compound & case & theory & remark & result \\
\hline
TiN (100), bare & reaction [C4H9S]* + MoOCl4 → Cl* + [C4H9S]MoOCl3 at a full inhibitor layer of butanethiol (bound by BuSH → C4H9S* + ½ H2; 5.6 per nm²), lateral cell area 1.78 nm², under 10 Pa of gas & transition-state theory on rev-vdW-DF2//r2SCAN+rVV10 & not checked against measurements; from a constrained structure, not a true saddle; in the adsorbed product the ligand only bridges to the surface; its electronic state is in doubt; other bonds change too; the adsorbed precursor is ionized, so this holds only at about one per cell; the products lie above the transition state; the reference layer relaxed to a lower form; the top may be a constrained point on the way into the layer; with estimated vibrations & lg(r_net / s⁻¹) per site, competing pathways excluded, T = 250 °C -15.0; lg(r_net / s⁻¹) per site, competing pathways excluded, T = 400 °C -12.1; lg(r_net / s⁻¹) per site, competing pathways excluded, T = 550 °C -10.2 \\
clean W(110) & reaction Mo(CO)6 → Mo(CO)5* + CO* at a full inhibitor layer of ethanethiol (bound by EtSH → C2H5S* + ½ H2; 6.1 per nm²), lateral cell area 1.48 nm², under 10 Pa of gas & transition-state theory on rev-vdW-DF2//r2SCAN+rVV10 & not checked against measurements; the inhibitors move aside, over an unknown barrier; with estimated vibrations & lg(r_net / s⁻¹) per site, competing pathways excluded, T = 150 °C -31.6; lg(r_net / s⁻¹) per site, competing pathways excluded, T = 250 °C -26.1; lg(r_net / s⁻¹) per site, competing pathways excluded, T = 350 °C -22.3 \\
bare Ge(100), with buckled dimers (p(2×2)) & reaction BCl3 → BCl2* + Cl*, 1.28 nm² cell, gas at 10 Pa & transition-state theory on r2SCAN+rVV10 & this method missed its lab check on sticking probabilities; a by-product's leaving isn't counted; a lower path may exist; no saddle was found; the adsorbed molecule has a nearly broken bond; the product can fall back, so it assumes a further step that takes 1 s & lg(r_net / s⁻¹) per site, competing pathways excluded, T = 150 °C 3.1; lg(r_net / s⁻¹) per site, competing pathways excluded, T = 250 °C 0.3; lg(r_net / s⁻¹) per site, competing pathways excluded, T = 350 °C -1.6; lg(r_net / s⁻¹) per site, competing pathways excluded, T = 450 °C -3.0 \\
amorphous HfO2 with 6.7 OH per nm² & reaction BuPO3H2 → O2P(OH)Bu* + H* (by O-H scission; BuPO3H2 = butylphosphonic acid), 1.19 nm² cell, gas at 10 Pa & transition-state theory on rev-vdW-DF2//r2SCAN+rVV10 & this method missed its lab check on sticking probabilities; a lower path may exist; one patch of a glass that a learned potential made; the product can fall back, so it assumes a further step that takes 1 s; with estimated vibrations & lg(r_net / s⁻¹) per site, competing pathways excluded, T = 150 °C -1.1; lg(r_net / s⁻¹) per site, competing pathways excluded, T = 250 °C -1.1; lg(r_net / s⁻¹) per site, competing pathways excluded, T = 350 °C -2.3; lg(r_net / s⁻¹) per site, competing pathways excluded, T = 450 °C -4.5 \\
clean Cu(111) & reaction Cu(hfac)2 → Cu(hfac)* + hfac* (Cu(hfac)2 = bis(hexafluoroacetylacetonato)copper), lateral cell area 1.48 nm², under 10 Pa of gas & transition-state theory on r2SCAN+rVV10 & this method missed its lab check on sticking probabilities; a lower, reacted state exists; the adsorbed molecule has a nearly broken bond; the product can fall back, so it assumes a further step that takes 1 s & lg(r_net / s⁻¹) per site, competing pathways excluded, T = 150 °C 2.0; lg(r_net / s⁻¹) per site, competing pathways excluded, T = 250 °C 1.4; lg(r_net / s⁻¹) per site, competing pathways excluded, T = 350 °C 1.0; lg(r_net / s⁻¹) per site, competing pathways excluded, T = 450 °C 0.6 \\
methylated amorphous SiO2 (a model of SiOCH), with 2.8 Si-CH3 and 1.4 OH per nm² & reaction OctPO3H2 → C8H18O3P* + H* (by O-H scission, opening one of the surface's Si-O bonds; OctPO3H2 = octylphosphonic acid), 2.90 nm² cell, gas at 10 Pa & transition-state theory on r2SCAN+rVV10 & this method missed its lab check on sticking probabilities; one patch of a glass that a learned potential made; the product can fall back, so it assumes a further step that takes 1 s; the slab may have a lower form; with estimated vibrations & lg(r_net / s⁻¹) per site, competing pathways excluded, T = 150 °C -15.6; lg(r_net / s⁻¹) per site, competing pathways excluded, T = 250 °C -15.9; lg(r_net / s⁻¹) per site, competing pathways excluded, T = 350 °C -16.2; lg(r_net / s⁻¹) per site, competing pathways excluded, T = 450 °C -16.5 \\
a-Si3N4 with an areal density of 4.3 per nm² for NH2 and 4.3 per nm² for NH & reaction RuO4 → RuO4* (in which the surface's Si-N bond parts) at a full inhibitor layer of benzenethiol (bound by PhSH + NH2* → C6H5S* + NH3; 3.4 per nm²), lateral cell area 1.16 nm², under 10 Pa of gas & transition-state theory on HSE06-D3(BJ)//r2SCAN+rVV10 & not checked against measurements; from a constrained structure, not a true saddle; its edge-sharing tetrahedra may be unusually reactive; one patch of a glass that a learned potential made; the final products' energy is unknown; the slab has a lower form; with estimated vibrations & lg(r_net / s⁻¹) per site, competing pathways excluded, T = 150 °C -24.5; lg(r_net / s⁻¹) per site, competing pathways excluded, T = 250 °C -19.7; lg(r_net / s⁻¹) per site, competing pathways excluded, T = 350 °C -16.3 \\
hydroxylated monoclinic ZrO2(-111), with 4.5 bridging OH per nm² & reaction MoCl5 → MoCl4* + Cl* at a full inhibitor layer of aniline (bound by aniline + OH* → C6H6N* + H2O; 2.3 per nm²), less one molecule per cell,, 1.33 nm² cell, gas at 10 Pa & transition-state theory on rev-vdW-DF2//r2SCAN+rVV10 & not checked against measurements; the product can fall back, so it assumes a further step that takes 1 s; with estimated vibrations & lg(r_net / s⁻¹) per site, competing pathways excluded, T = 250 °C 1.6; lg(r_net / s⁻¹) per site, competing pathways excluded, T = 400 °C 1.2; lg(r_net / s⁻¹) per site, competing pathways excluded, T = 550 °C -0.9 \\
clean Ru(0001) & reaction HfCl4 → HfCl3* + Cl* at a full inhibitor layer of isopropanol (bound by iPrOH → C3H7O* + ½ H2; 3.8 per nm²), less one molecule per cell,, lateral cell area 1.57 nm², under 10 Pa of gas & transition-state theory on r2SCAN+rVV10 & not checked against measurements; a higher saddle may lie on the way; no saddle was found; the inhibitors move aside, over an unknown barrier; the product can fall back, so it assumes a further step that takes 1 s; the products lie above the transition state; with estimated vibrations & lg(r_net / s⁻¹) per site, competing pathways excluded, T = 150 °C -12.7; lg(r_net / s⁻¹) per site, competing pathways excluded, T = 250 °C -10.2; lg(r_net / s⁻¹) per site, competing pathways excluded, T = 350 °C -8.6 \\
a-Al2O3 (7.2 OH/nm²) & reaction PH2(tBu) → C4H10P* + H* (by P-H scission, with the H going to the surface's O; PH2(tBu) = (tert-butyl)phosphine), lateral cell area 1.11 nm², under 10 Pa of gas & transition-state theory on rev-vdW-DF2//r2SCAN+rVV10 & this method missed its lab check on sticking probabilities; a lower path may exist; one patch of a glass that a learned potential made; the product can fall back, so it assumes a further step that takes 1 s; the slab has a lower form & lg(r_net / s⁻¹) per site, competing pathways excluded, T = 150 °C -17.7; lg(r_net / s⁻¹) per site, competing pathways excluded, T = 250 °C -16.9; lg(r_net / s⁻¹) per site, competing pathways excluded, T = 350 °C -16.3; lg(r_net / s⁻¹) per site, competing pathways excluded, T = 450 °C -15.9 \\
W native oxide, modeled as a-WO3 with 4.1 OH/nm² & reaction O-H* + RuCp2 → O-Ru(C5H5)* + CpH (RuCp2 = bis(cyclopentadienyl)ruthenium), lateral cell area 1.46 nm², under 10 Pa of gas & transition-state theory on HSE06-D3(BJ)//r2SCAN+rVV10 & r2SCAN+rVV10 missed its lab check on sticking probabilities; an approximate top, which may be no true saddle; one patch of a glass that a learned potential made; other bonds change too; with estimated vibrations & lg(r_net / s⁻¹) per site, competing pathways excluded, T = 150 °C -4.1; lg(r_net / s⁻¹) per site, competing pathways excluded, T = 250 °C -2.6; lg(r_net / s⁻¹) per site, competing pathways excluded, T = 350 °C -1.8; lg(r_net / s⁻¹) per site, competing pathways excluded, T = 450 °C -1.4 \\
a-TiO2 (4.1 OH/nm²) & reaction HfCl4 → HfCl4* (between the inhibitors) at a full inhibitor layer of 3-hexyne (bound by hexyne + H* → C6H11*; 2.7 per nm²), lateral cell area 1.46 nm², under 10 Pa of gas & transition-state theory on rev-vdW-DF2//r2SCAN+rVV10 & not checked against measurements; a lower path may exist; from a constrained structure, not a true saddle; one patch of a glass that a learned potential made; the top may be a constrained point on the way into the layer; with estimated vibrations & lg(r_net / s⁻¹) per site, competing pathways excluded, T = 150 °C -5.7; lg(r_net / s⁻¹) per site, competing pathways excluded, T = 250 °C -2.1; lg(r_net / s⁻¹) per site, competing pathways excluded, T = 350 °C -1.1 \\